First-principles data

| Compound | Symmetry | Case | Method | Remark | Result |
|---|---|---|---|---|---|
| CrB2 | R-3m | +2.4% biaxial strain in the (10-10) plane | SevenNet-0 (machine-learned potential) | - | energy relative to the unstrained cell 10.50 meV/atom; mean in-plane stress, positive in tension 9.166 GPa |
| RbNCO | R3m | - | PET-MAD-S 1.6 (machine-learned potential) | without LO-TO splitting | top optical phonon 2178 cm⁻¹ |
| CdMnOS | Pmmn | spins up-up-down-down | hybrid DFT (HSE06) | - | computed band gap 0.00 eV |
| K₂HgSnSe₄ | I-42m | - | DFT (PBEsol) | - | hole mass (harmonic mean over directions) 0.900 m_e; shear modulus (Hill average) 11.74 GPa; Young's modulus (Hill average) 29.90 GPa; elastic constant C11 38.06 GPa; elastic constant C12 13.03 GPa |
| VTiNbS6 | Cm | -2.25% uniaxial strain along [010] | r²SCAN+D3(BJ) | - | largest spin moment on one atom 1.216 μB |
| RbSmO₂ | R-3m | +1.5% uniaxial strain along [0001], other dimensions held | DFT (r2SCAN) | - | density of states within about 0.2 eV of the Fermi level 1.323 states/eV per atom; mean Fermi velocity 0.241 10⁵ m/s; spin polarisation near the Fermi level 100 %; largest spin moment on one atom 4.882 μB |
| Sn2MgO3 | Pmn21 | - | DFT-LDA | - | computed band gap 1.15 eV |
| HfMn₂Ni₉ | P4/mmm | +0.75% uniaxial strain along [100] | hybrid DFT (HSE06) | - | net moment 1.04 μB per atom |
| Sr₂PbS₃ | Immm | - | MACE-MPA-0 (machine-learned potential) | - | shear modulus (Hill average) 28.85 GPa; Young's modulus (Hill average) 72.20 GPa; highest zone-centre vibration of the computed cell 221.5 cm⁻¹; Poisson's ratio (Hill average) 0.251; longitudinal speed of sound in a polycrystal 4.252 km/s; transverse speed of sound in a polycrystal 2.451 km/s |
| C₆H₈N₁₀O₁₀ | P-1 | -1.6% biaxial strain in the (010) plane | B3PW91 | - | computed band gap 3.91 eV |
| Cd₃Pb₂Se₄Te | R3m | - | r²SCAN+rVV10 | - | hole mass (harmonic mean over directions) 0.344 m_e |
| Al₇InAs₈ | P-3m1 | - | MS-PBEl | - | volume 18.9 Å³ per atom |
| TiMnSe8 | P422 | - | r²SCAN+rVV10 | doubtful: it includes the strain energy of another functional's geometry | energy of formation -0.35 eV per atom |
| Lu3PdNi2 | P4/mmm | - | LDA (VWN) | - | computed band gap 0.00 eV |
| Sc₃Pt₂Ag | P4/mmm | - | DFT (r2SCAN) | - | computed band gap 0.00 eV |
| Mn₃CoGa₄ | P4/mmm | -1% biaxial strain in the (110) plane | PET-OMat-S (machine-learned potential) | - | volume 13.0 Å³ per atom |